Simulation summary

Calculations on In_4/(2×1)-O/W(110) (θ_O = 0.5 ML, O at 3-fold hollow sites) (energetically preferred flat adsorption geometry) with r²SCAN+rVV10 yield a closest In···In contact within the cluster of 3.06 Å, a nearest-neighbor distance to a surface O atom of 2.45 Å, an overall charge state of the cluster from Bader charge analysis of 1.49 e, a net spin magnetization of the cluster by Hirshfeld partitioning of 0.0 μ_B and a cluster–substrate binding energy excluding the relaxation of the detached cluster (positive = bound) of 7.65 eV.